Calculated properties

bare Mo(110), Mo atom (in C5MoO5; bonded to 5 C, and to 2 Mo of the surface) of the adsorbed product of the step Mo(CO)6 → Mo(CO)5* + CO*, coverage 0.89 per nm²; r2SCAN on r2SCAN+rVV10 geometries (remark: the product may have lower forms); Q$_{Bader}$ of Mo (ground state): 1.15 e; Bader charge on Mo in the core-hole state, including the charge of the hole: 0.75 e; extra electrons in the adsorbate's Bader volumes with the core hole relative to the ground state (overestimate of charge transfer): 1.04